We ran PBE+D3(BJ) on Ga2TeSe in P3m1 (-0.8% biaxial strain in the (0001) plane) and found that its cell volume per atom is 27 Å3/atom.
We ran RPBE on 2H-copper gallium oxide in P6₃/mmc (+3% biaxial strain parallel to (0001)) and found that its electron effective mass m* is 0.46 m_0.